## non-crystalline Al2O3 carrying 7.2 OH per nm² of surface, surface Al atom (bonded to 5 O, and to O of the adsorbate; 2.0 Å below the adsorbate-free surface's top heavy atom) beside intact adsorbed HCHO, adsorbed at an areal density of 0.90/nm²
r2SCAN ΔSCF on r2SCAN+rVV10 geometries results
remark: one small patch, and a learned potential made the glass; the surface is metastable, as it has a lower form; at best metastable, as a reacted form is lower
E_B(Al 2p3/2) − E_B(substrate Al 2p3/2): 0.74 eV
Al 2p3/2 CLS in the initial-state approximation, relative to the substrate peak: 0.57 eV
Al 2p3/2 core-level shift from the substrate line (final-state part only): 0.17 eV